[HSE06] wurtzite GaN (space group P63mc), Sc on Ga's site next to interstitial F, charge 0, spin 1/2, about Cs symmetry, nucleus: Sc with 1 F at 1.94 Å and 4 N at 2.04 to 2.46 Å, part of the defect, 3.12 Å from the atom with the most spin (remark: transition-metal guests' couplings missed their lab check; this charge is never the stable one): smallest-magnitude principal value of the ⁴⁵Sc hyperfine tensor = -6.49 MHz, principal ⁴⁵Sc hyperfine coupling constant (second largest in magnitude) = -8.35 MHz, ⁴⁵Sc A-tensor principal component of largest magnitude = -8.77 MHz, ⁴⁵Sc contact hyperfine coupling due to core spin polarization = 0.30 MHz
[r²SCAN] non-crystalline Ga-Zn oxide of metal composition Ga:Zn = 1:2, O atom (bonded to 2 Ga and 2 Zn; 3.64 Å from the defect) at an O vacancy (charge 0; the missing O was bonded to 1 Ga and 3 Zn; nearest metals Ga at 1.4 Å, Zn at 1.6 Å, Zn at 2.2 Å, Zn at 2.3 Å and Zn at 3.2 Å) (remark: such values missed their lab check; a learned potential made the glass): nuclear quadrupole coupling constant C_Q of ¹⁷O = 1.80 MHz, EFG asymmetry parameter η = 0.34
[rev-vdW-DF2] reaction Ti(N(CH3)2)2Cl2* → Ti(N(CH3)2)Cl2* + N(CH3)2* on Si-terminated C54-TiSi2(111) precovered with 17.6 Ti per nm², 1.36 nm² of surface per periodic cell (remark: the program warned about an electronic state): titanium-nitrogen distance in the activated complex (bond being broken) = 2.93 Å, abs(ν_imag) at the TS, rigid slab = 70 cm^-1, q_Bader(ads) at the TS = -1.93 e, zero-point energy contribution to the forward activation barrier = -0.04 eV
[LC-ωPBE-D3(BJ)/SMD//B3LYP-D4] H₂F₃⁻-induced splitting of Si(CH₃)₃-NHSiH₃ (SiCN model cluster) at its Si–N bond under aqueous conditions, direct mechanism with no adduct intermediate, 3 additional explicit waters, etchant concentration 1 mol/L (remark: this method missed its lab check; ωB97M-V's Si-N barriers are far below those from measured etch rates): Gibbs free energy of activation ΔG‡ at 25 °C for the greatest climb from the reactants or any previously reached minimum = 54.7 kJ mol⁻¹, base-10 logarithm of the per-bond Eyring rate in s⁻¹ at 25 °C and an etchant concentration of 1 mol L⁻¹ = 3.2
[RPBE//r²SCAN+rVV10] initially bare NiAl(110), after adsorbing 13.0 N per nm², reaction 1/2 N2(g) → N(surface), 0.92 nm² cell (remark: r2SCAN+rVV10 missed its lab check; a rebuilt layer, which a real surface needn't reach; its electronic state is in doubt; r2SCAN+rVV10's magnetism here may be an artefact): ΔEr averaged over coverage from 0 to this value = -0.13 eV, incremental reaction energy, averaged from 8.7 per nm² up to this coverage = -0.42 eV
[HISS] N on O's site with added F near the interface of amorphous HfO2 on amorphous In2O3, 2.3 Å into the amorphous In2O3 from interface 1 (remark: one site in one model; includes a wider rearrangement of the stack; its depth differs with its charge; not checked against measurements): binding energy of F relative to a free F atom (positive if bound), charge state +5 before and after binding = 4.22 eV
[r²SCAN+rVV10] wurtzite GaN with 16.7% Mg and 16.7% Ti on the cation sublattice, uniform switching path through layered-hexagonal, (0001) film, ε_biax = 0%, one quasirandom Ga₃₂Mg₈Ti₈N₄₈ cell (remark: not checked against measurements): switching barrier Eb = 373.3 meV per formula unit, relative energy of the reversed state (initial state = 0, dopants not redistributed) = 1.2 meV per formula unit, Ps along c (ΔP/2) = 127.3 μC/cm²
[r²SCAN] monoclinic hafnium oxide (space group P2₁/c, No. 14), Y-Cu pair (Y_Hf–Cuᵢ), charge -2, atom: Cu with 4 O at 1.94 to 2.47 Å and 5 Hf at 2.55 to 2.82 Å, part of the defect: QTAIM atomic charge of Cu in the ground state = -0.04 e
[PBEsol on rescaled r²SCAN geometries] ZrSi₂ (zirconium disilicide) (space group Cmcm, No. 63), free-standing (110) slab, 1.19 nm thick,, 20-layer slab, Si-terminated on both sides, outermost Si–Si interlayer spacing 0.37 Å before relaxation, transport along [1-10] at 300 K (remark: not checked against measurements): ballistic conductance per unit width at E − EF = -0.2 eV = 3.46 G₀/nm, ballistic conductance per unit width at E − EF = -0.1 eV = 3.13 G₀/nm, ballistic conductance per unit width at E − EF = +0.1 eV = 4.13 G₀/nm, ballistic conductance per unit width at E − EF = +0.2 eV = 4.04 G₀/nm
[TASK on r²SCAN geometries] AlAs (F-43m) with a substitutional germanium concentration of 1.4×10²¹ cm⁻³ (6.25% of the aluminum sublattice), neutral dopants in a periodic supercell, undoped r2SCAN lattice parameters, without SOC (remark: not checked against measurements): calculated mean energy of the minority-spin Ge s level in the gap (above the valence band edge) = 2.39 eV, calculated bottom of the minority-spin Ge s level in the gap (above the valence band edge) = 2.16 eV, calculated top of the minority-spin Ge s level in the gap (above the valence band edge) = 2.49 eV, filling of the minority-spin Ge s level in the gap = 2 %, share on Ge of the minority-spin Ge s level in the gap = 32 %
[HSE06 ΔSCF on HSE06+D3(BJ) geometries] monolayer MoS₂ capped with amorphous HfO₂, added Cl atom (bonded to 3 Mo at 2.45 to 2.46 Å; 1.5 Å into the monolayer MoS2 from the interface) at Cl on S's site with added H (charge +2; 0.6 Å into the monolayer MoS2 from the interface) in a stack (remark: atoms' shifts narrowly missed their lab check; one small model of the interface): Cl 2p3/2 BE with respect to the VBM of monolayer MoS₂ (calibrated to one measured peak) = 199.35 eV
[r²SCAN molecular dynamics] TiN(100) with each replaced N exchanged for 2 O, 11.2 per nm², starting from the bare surface, recoil ejection of TiO from the surface, TiO incl. shared ligands, outward surface-normal recoil of 11.08 eV (one trajectory), 4 Ti-O, 2 O-Ti surface bonds, Ti 0.44 Å below the top atom, 0.71 nm² cell, 0 K: E_kin,⊥(TiO) at t = 111.62 fs = 0.76 eV, E_kin,⊥(TiO) at t = 148.1 fs = 0.52 eV, E_kin,⊥(TiO) at t = 190.21 fs = 0.41 eV
[DD-PBE0 on HSE06 geometries] hexagonal lanthanum oxide (space group P-3m1, No. 164), Hf-Y pair (Hf_La–Y_La), charge 0, spin 1/2, about C1 symmetry, nucleus: Y with 5 O at 2.22 to 2.43 Å, part of the defect, 3.58 Å from the atom with the most spin: spin density integrated over the atom's Voronoi cell = 0.066 electrons
[RPBE on r²SCAN geometries] Ti₂AlN (space group P6₃/mmc, No. 194), Fe interstitial (Feᵢ): local magnetic moment on Fe = 1.42 μB
[r²SCAN+rVV10] B1-phase AlN with Mg occupying 25% and Zr occupying 25% of cation sites, unstressed, disorder represented by a single Al₂₄Mg₁₂Zr₁₂N₄₈ quasirandom cell (remark: this method missed its lab check): ΔE vs. wurtzite (B4) = 120.0 meV per formula unit
[PBEsol ΔSCF on r²SCAN geometries] sapphire (alumina), Ca-Y pair (Ca_Al–Y_Al), charge -1, atom: O with 2 Al at 1.79 to 1.90 Å, 1 Y at 2.04 Å and 1 Ca at 2.23 Å, 2.0 Å from the defect (remark: such values missed their lab check): O 1s binding energy shift with respect to the pristine bulk = -1.39 eV
[PBEsol ΔSCF on HSE06 geometries] a-HfO₂ on a-Al₂O₃, O atom (bonded to 3 Al at 1.74 to 1.88 Å; 2.5 Å from the defect's centre; 2.0 Å into the amorphous Al2O3 from the interface) at an O vacancy (charge +2; 0.1 Å into the amorphous Al2O3 from the interface) in a stack (remark: atoms' shifts narrowly missed their lab check; one small model of the interface; includes a wider rearrangement of the stack; atoms move off their sites; a lower structure may be missing): O 1s binding energy shift with respect to the same atom without the defect = 0.41 eV, O 1s binding-energy shift excluding final-state screening, vs. the same atom with no defect = 0.45 eV, final-state relaxation contribution to the O 1s BE shift vs. the same atom with no defect = -0.04 eV
[BEEF-vdW on rescaled rev-vdW-DF2 geometries] Mo/Si-terminated tetragonal MoSi₂(110) with one Mo atom at 4.6 Å depth replaced by S, off-site relaxation of S (remark: the same calculation in rev-vdW-DF2 missed its lab check on pure metals): S_Mo defect formation energy with chemical potentials from gas-phase H₂S minus H₂ for S and the elemental solid for Mo = 5.12 eV
[r²SCAN] platinum impurity at the CSL Σ5 (310)[001] symmetric tilt boundary in fcc copper, solute coverage of one atom per 0.81 nm² (remark: only its sign was checked against measurements): Rice-Wang change in work of separation per solute atom, solute left in its as-cleaved position (negative if embrittling) = 0.49 eV, ΔW_sep (solute at its as-cleaved surface site) = 0.10 J/m²
[TASK] interstitial O near the interface of SiO2 on Si(110), 1.2 Å into the Si from interface 2, bonded to 2 Si at charge 0, bonded to 2 Si at charge -2 (remark: one site in one model; one charge is only metastable; its rebonding leaves an atom further out short of a bond; the same calculation in HSE06 missed its lab check): ε(0/-2) − E_VBM, Si = 2.37 eV
[HSE06] sinoite (disilicon dinitride oxide), B-B pair (B_Si–B_Si), minimum-energy configuration at every charge state (remark: the pair may not be bound; not checked against measurements): double acceptor level (1−/2−) above Ev = 2.51 eV, dε(-1/-2)/dP, referenced to the VBM = 18 meV/GPa, d(EC − ET)/dp, -1/-2 level = 40 meV/GPa
[r²SCAN] InSb:S (F-43m, N_S = 4.5×10²⁰ cm⁻³, 3.12% of Sb sites), periodically arranged neutral dopants, cell fixed to the undoped r2SCAN+rVV10 one (remark: the same calculation in HSE06 missed its lab check): Δm*_opt/m*_opt due to SOC (rigid-band undoped host, same electron count) = -1 %
[HISS] zircon (ZrSiO₄), N dopant on an O site (N_O), μ_tot(q = +2) = 1 μB, μ_tot(q = +1) = 0 μB, q = +2 in a metastable atomic configuration (remark: one charge is never the lowest (negative U); the same atoms are lower as another defect): mass-weighted structural difference ΔQ = (Σ mi ΔR_i²)^½ between charge states +2 and +1 = 2.15 amu^½ Å, largest atomic displacement between the +2 and +1 charge states = 0.21 Å
[r²SCAN on HSE06 geometries] β-silicon nitride, Ge-Hf pair (Ge_Si–Hf_Si), charge -1, spin 1/2, about C1 symmetry, nucleus: Si with 4 N at 1.72 to 1.74 Å, 4.61 Å from the atom with the most spin (remark: this charge is never the stable one; the isotropic part lacks core polarization): isotropic hyperfine interaction with the ²⁹Si nucleus = -73.3 MHz, anisotropic HF interaction constant b for ²⁹Si (defined by A∥ = a + 2b) = -4.02 MHz
[HSE06 on r²SCAN geometries] non-crystalline In-Ga oxide of metal composition In:Ga = 3:1, H atom (of a hydroxyl; nearest O at 1.013 and 1.56 Å; its O has In at 2.25 Å (which has 5 O), In at 2.28 Å (6 O), In at 2.36 Å (7 O)) at interstitial H (charge -1; as a hydroxyl; nearest metals In at 2.5 Å, In at 2.5 Å, In at 2.6 Å, In at 2.8 Å and In at 3.2 Å) (remark: such values missed their lab check, which had only other elements; a learned potential made the glass; metals trap two of the electrons, and in HSE06 such forms are almost never as stable as charge +1; includes a lasting rearrangement of the glass): quadrupolar coupling C_Q(²H) = 0.162 MHz, EFG asymmetry parameter η = 0.08
[r²SCAN] amorphous phase of In-Ga-Zn-O with 3:1:1 cation stoichiometry, In atom (bonded to 6 O; 3.72 Å from the defect) at an O vacancy holding one H (charge +1; as H on metal; the missing O was bonded to 4 In; nearest metals In at 2.1 Å, In at 2.3 Å, In at 2.3 Å, In at 2.5 Å and In at 3.1 Å) (remark: such values missed their lab check, which had only other elements; a learned potential made the glass): C_Q (e²qQ/h) of ¹¹⁵In = -133 MHz, EFG asymmetry parameter η = 0.62
[PW6B95-D3(BJ)//ωB97X-D3(BJ)] the product complex of the gas-phase ligand exchange WF6 + In(CH3)3 → W(CH3)F5 + In(CH3)2F, singlet (remark: not checked against measurements): H − H(separated reactants) at 298 K = -88.2 kJ mol⁻¹
[r²SCAN] BAs (boron arsenide) (space group F-43m, No. 216), As-site N in the core of the 30° As-core Shockley partial, Burgers vector 1/6⟨112⟩, line along ⟨110⟩, glide plane (111), core structure: glide set, with its core atoms paired along the line, one defect per 13.5 Å of line (remark: this method missed its lab check in Si; the clean dislocation would itself be charged; includes the potential of a charged line, which depends on the cell): defect–dislocation interaction energy at EF = Eg/2 above the VBM, attraction counted as positive, charge -2 at the core and 0 in bulk = 2.22 eV
[rev-vdW-DF2] adsorbed Mo(PF₃)₅ on Si-terminated Mo₅Si₃(110): q_Bader(ads) = -0.21 e, ΔΦ (after minus before adsorption) at one adsorbate per 1.68 nm² = 0.12 eV, harmonic ν_max of the adsorbate = 869 cm^-1
[r²SCAN+rVV10] SiO₂ (amorphous, F coverage 4.1 nm⁻²), etch step (*O)2SiF2 + HF(g) + H2O(g) → (*O)SiF3 + *OH + H2O(g) (HF breaking the Si-O back bond, with H2O as the proton's relay; once the site has reacted with 1 HF), Si site with initial bond lengths Si-F 1.56, 1.57 Å and Si-O 1.60, 1.60 Å, breaking the 1.60 Å bond, 1.45 nm² cell (remark: one patch of a glass that a learned potential made; one site of one small amorphous model; the surface is metastable, as it has a lower form): vibrational zero-point term in the energy of co-adsorption of both unreacted molecules = 0.18 eV, vibrational zero-point energy of the separated products relative to that of the separated reactants = 0.10 eV
[HSE06] HfSiO4 (space group I41/amd), La on Hf's site next to interstitial H, charge +2, spin 1, about C1 symmetry, nucleus: O with 1 Si at 1.66 Å and 2 Hf at 2.19 to 2.29 Å, 2.25 Å from the atom with the most spin (remark: the defect's images may have set the spin's place): a_iso(¹⁷O) = -27.0 MHz, anisotropic part b of the ¹⁷O hyperfine interaction (A∥ = a_iso + 2b) = -28.7 MHz, ¹⁷O NQCC = 4.21 MHz, EFG asymmetry parameter η = 0.89, spin density integrated over the atom's Voronoi cell = 0.343 electrons, Ns↑ − Ns↓ in the atom's PAW sphere = 0.009 electrons
[rev-vdW-DF2//r²SCAN+rVV10] Ti(OiPr)4 adsorbed on Si0.5Ge0.5(100), with OH on each dimer's Si and H on its Ge, on alternate sides of the row, non-dissociative adsorption, θ = 0.41 nm⁻² (remark: not checked against measurements; one random arrangement of the alloy): adsorption energy, defined as E(adsorbate/surface) − E(surface) − E(free adsorbate) = -1.19 eV